Formula & Symmetry & Functional & Remark & Result \\
\hline
BeZnSeTe & #156 & PBEsol & doubtful: the differences between the cells may be largely numerical noise or rounding & softest optical mode frequency at q = 0 (negative if unstable) 59.85 cm⁻¹ \\
AcScSeO$_6$ & #149 & SevenNet-0+D3(BJ) (machine-learned potential) & - & C44 49.03 GPa; Poisson's ratio ν$_H$ in the Hill approximation 0.315; v$_L$ (polycrystal) 5.274 km s⁻¹; shear sound speed (polycrystalline) 2.743 km s⁻¹; Debye characteristic temperature from elastic data 379.4 K \\
Pt$_3$SiGe & #63 & LDA & doubtful: it includes the strain energy of another functional's geometry & formation energy referenced to the Cmcm phases of Pt$_3$Ge$_2$ and Pt$_3$Si$_2$ -13.64 meV/atom \\
Mg2Cd4SeS3Te2 & P1 & PBE0 & - & calculated energy gap 2.69 eV \\
La$_5$YSnSiC$_2$ & #71 & HSE06 & - & shear sound speed (polycrystalline) 2.881 km s⁻¹; Debye characteristic temperature from elastic data 316.9 K \\
intermetallic BaAg$_2$GaSn & #44 & PBEsol & - & v$_L$ (polycrystal) 3.344 km s⁻¹; shear sound speed (polycrystalline) 1.636 km s⁻¹; Debye characteristic temperature from elastic data 189.3 K \\
Pt4SO3 & I-42m & PBEsol & - & formation energy from the elements -0.34 eV per atom \\
sodium magnesium gallium oxide (NaMg$_2$GaO$_4$) & #121 & HSE06 & doubtful & harmonic mean of the directional hole effective masses 6.881 m_e \\
potassium sodium zinc antimonide (KNaZn$_2$Sb$_2$) & #164 & r2SCAN & - & crystal density 4.254 g/cm³; average nearest-neighbor distance 2.904 Å; a-axis lattice constant 4.500 Å; average of the 3 shortest interatomic distances from the Sb site 2.603 Å \\
francium potassium yttrium chloride (Fr$_2$KYCl$_6$) & #225 & PET-MAD-S 1.6 (machine-learned potential) & without LO-TO splitting & top zone-centre optical mode 275 cm⁻¹ \\
calcium rhodium gallium silicide (CaRh$_2$GaSi) & #107 & HISS+SOC & - & DOS within ~0.2 eV of E$_F$ 0.277 states/eV per atom \\
ZrNH & #216 & HSE06 & - & calculated direct gap E$_g$,dir 2.877 eV \\